| Formula | Space group | Case | Method | Remark | Isotropic ²⁷Al hyperfine coupling a [MHz] | Axial ²⁷Al hyperfine coupling b (A∥ = a + 2b) [MHz] |
|---|---|---|---|---|---|---|
| θ-Al2O3 | C2/m | vacancy of O next to a vacancy of O, charge -1, spin 1/2, on the O site with 3 Al at a mean 1.83 Å and the O site with 3 Al at a mean 1.79 Å, about C1 symmetry, nucleus: Al with 3 O at 1.79 to 1.84 Å, 3.15 Å from the atom with the most spin | DD-PBE0 on HSE06 geometries | the isotropic part lacks core polarization | 347 | 18.1 |
| wurtzite aluminum nitride | - | Al monovacancy adjacent to a substitutional Zr impurity at the Al site, charge -1, spin 1/2, about C1 symmetry, nucleus: Al with 4 N at 1.87 to 1.90 Å, 1.87 Å from the atom with the most spin | PBEsol on HSE06 geometries | the isotropic part lacks core polarization | -22.1 | 0.76 |